DFT results

the aqueous cleavage of the Ge-S bond of Ge(OH)3-SGeH3 (a cluster model of sulfur-passivated germanium) by HF, 3 further explicit waters, etchant at 1 mol/L, associative path by LC-ωPBE-D3(BJ)/SMD//B3LYP-D4 (remark: this method missed its lab check; the change with temperature is unreliable; a lower path may exist) -> log10(k_Eyring/s⁻¹) per bond at 80 °C with 1 mol/L etchant -0.2